Task: estimate the hybrid DFT (HSE06) result for CsAlTiO4 [F-43m].
Answer: computed least direct gap 6.04 eV

Q: What does DFT (r2SCAN) give for hexagonal samarium sesquioxide [P-3m1] (remark: 4f moments left out)?
A: The magnetic moment is 0.0 μB per atom.